DFT results

[SevenNet-l3i5+D3(BJ) (machine-learned potential)] orthorhombic HfSr2Te4 (Pbam, No. 55): ΔH_f = -1.29 eV per atom